Calculated properties

Hg3BeSTe3 (space group R3m) by DFT-r2SCAN => V/N 29.8 Å³/atom